At the spin-polarised G₀W₀@HSE06 (with r2SCAN+U's spin-orbit coupling added) level, Sr2CuF6 in Cmce (start: HSE06) shows an Eg (HSE06+G0W0+SOC) of 8.36 eV, a CBM spin splitting (G0W0+SOC, HSE06 starting point) of 0.81 eV and an E(lowest empty d) − E_CBM (G₀W₀/HSE06 + SOC) of 0.00 eV.